First-principles data

[r²SCAN] La6ZrO12 in R-3: density of states within about 0.4 eV of the Fermi level = 1.039 states/eV per atom